According to r²SCAN, a Ga atom (bonded to 4 O; 3.10 Å from the defect) at an O vacancy holding one H (charge +1; as H on metal; the missing O was bonded to 3 Ga; nearest metals Ga at 1.8 Å, Ga at 2.2 Å, Ga at 2.3 Å, Ga at 3.1 Å and Ga at 3.6 Å) in amorphous Ga2O3 (remark: such values missed their lab check; a learned potential made the glass) has a NQCC C_Q for Ga-71 of -12.2 MHz and an electric field gradient asymmetry parameter of 0.73.

At the HSE06 on r²SCAN geometries level, a Ga atom (bonded to 5 O at 1.88 to 2.02 Å) in gallium zinc oxide (amorphous, 1 Ga per 2 Zn) (no defects, quench #6) (remark: such values missed their lab check; a learned potential made the glass) shows a NQCC C_Q for Ga-71 of 22.8 MHz.

At the HSE06 on r²SCAN geometries level, a Ga atom (bonded to 4 O; 2.64 Å from the defect) at an O vacancy holding two H (charge +2; as one H on metal and a hydroxyl; the missing O was bonded to 2 In and 2 Ga; nearest metals Ga at 1.7 Å, In at 2.3 Å, In at 2.4 Å, Ga at 2.6 Å and In at 3.5 Å) in amorphous In-Ga-Zn oxide (In:Ga:Zn = 3:2:1) (remark: such values missed their lab check; a learned potential made the glass) shows a NQCC C_Q for Ga-71 of -40.2 MHz.

According to LAK on r²SCAN geometries, a Ga atom (with a share of the trapped electrons; neighbours O at 1.86, 1.97 and 1.98 Å; nearest metal Ga at 2.51 Å; 1.26 Å from the defect) at an O vacancy (charge 0; the missing O was bonded to 3 Ga; nearest metals Ga at 1.3 Å, Ga at 1.4 Å, Ga at 3.0 Å, Ga at 3.2 Å and Ga at 3.5 Å) in gallium zinc oxide (amorphous, 5 Ga per 1 Zn) (remark: such values missed their lab check; a learned potential made the glass; includes a lasting rearrangement of the glass) has a NQCC C_Q for Ga-71 of 31.0 MHz and an electric field gradient asymmetry parameter of 0.66.